Computed values

Formula; Symmetry; Theory; ΔHf [eV per atom]
RbBa3Hf3O8ClF2; P4/nmm; r²SCAN; -3.6
LiCaMnV2(PO4)3; Cc; r2SCAN+U; -2.6
RaZrS3; Pnma; r2SCAN+rVV10; -2.1
gamma-NaV2O5; -; r²SCAN; -2.6